Calculated properties

Pt3Zn3AlSn (#38)
functional: PET-OMAD-S (machine-learned potential)
bulk modulus B: 142 GPa

TaMoS3Se (P3m1), +0.5% biaxial strain in the (0001) plane
functional: r2SCAN+D3(BJ)
DOS within ~0.2 eV of EF: 0.417 states/eV per atom